Simulation summary

r²SCAN predicts that FeNi3 (space group Pmmn) has an interband ε2 (0.5 eV) of 23, an interband ε2 (0.75 eV) of 28, an interband ε2 (1 eV) of 29, an interband ε2 (1.25 eV) of 31, an interband ε2 (1.5 eV) of 36 and an interband ε2 (2 eV) of 38.
r²SCAN gives Sr2Rh3CuAs4 (space group P-4m2) a resistivity times mean free path along worst axis of 30.0 ×10⁻¹⁶ Ω m².
HSE06 gives LiTlPbCl6 (space group P-31c) a calculated least direct gap of 2.88 eV, a calculated band gap with spin-orbit coupling of 2.73 eV and a calculated least direct gap with spin-orbit coupling of 2.77 eV.
r2SCAN+rVV10 predicts that Rb6InP3 (space group P1) has a mean Bader basin volume (Rb) of 31.0 Å³, a mean Bader basin volume (In) of 29.4 Å³ and a mean Bader basin volume (P) of 46.9 Å³.
r²SCAN predicts that IrPt3Zn4 (space group P4/mmm) has a states at Fermi level with spin-orbit coupling of 0.34 per eV per atom and a cohesive energy with spin-orbit coupling of 3.94 eV/atom.
r2SCAN+U gives AuCrF6 (space group R-3) an energy above hull of 80 meV/atom, a density of 6.02 g/cm³ and a formation energy with spin-orbit coupling of -2.036 eV/atom.
r²SCAN predicts that Mg3Ni2Rh (space group P-3m1) has an absorption of a small sphere in water (400 to 700 nm) of 25 μm²/μm³ and an absorption of a small sphere in water (700 to 1350 nm) of 4.5 μm²/μm³.
r²SCAN predicts that Y2ZrIr2In3 (space group Amm2) has a resistivity times mean free path along worst axis of 28.3 ×10⁻¹⁶ Ω m².
r2SCAN+U predicts that RbLuFeO3 (space group Cmcm) has an electron density of states mass of 0.53 m_e, an effective density of conduction states at 300 K of 9.7e+18 per cm³, a distance to the next conduction band of its spin of 0.21 eV, a hole mass of 2.7 m_e, a hole density of states mass of 4.8 m_e and an effective density of valence states at 300 K of 2.6e+20 per cm³.
r2SCAN+U gives Fe3(P2O7)2 (space group P1) an electron density of states mass of 17 m_e, an effective density of conduction states at 300 K of 1.8e+21 per cm³, a distance to the next conduction band of its spin of 0.03 eV, a distance to the conduction bottom of the other spin of 0.07 eV, a hole mass of 39 m_e and a hole density of states mass of 17 m_e.
r²SCAN gives Rb3Sc2CrS6 (space group C2/m) a magnetic moment of 0.2 μB per atom.
r²SCAN predicts that YB2C (space group P42/mbc) has a mean interband ε2 from 800 to 2500 nm of 26.